α-gallium(III) nitride, pair made of Al at the Ga position and Li at the Ga position, charge -1, spin 1/2, about C1 symmetry, nucleus: Ga with 4 N at 1.93 to 1.96 Å, 1.94 Å from the atom with the most spin, the higher in isotropic coupling's size of 2 such by hybrid DFT (HSE06) (remark: the isotropic part lacks core polarization) → principal ⁶⁹Ga hyperfine value (smallest in size) -92.6 MHz, principal ⁶⁹Ga hyperfine value (middle in size) -93.3 MHz, principal ⁶⁹Ga hyperfine value (largest in size) -94.1 MHz
zinc-blende gallium(III) phosphide in #216, Cu at the Ga position, charge 0, spin 1, about C3v symmetry, nucleus: Ga with 4 P at 2.36 to 2.38 Å, 3.81 Å from the atom with the most spin, mean of 6 alike by hybrid DFT (HSE06) (remark: sensitive to the k-mesh; the isotropic part lacks core polarization) → principal ⁶⁹Ga hyperfine value (smallest in size) -6.89 MHz, principal ⁶⁹Ga hyperfine value (middle in size) -15.9 MHz, principal ⁶⁹Ga hyperfine value (largest in size) -16.6 MHz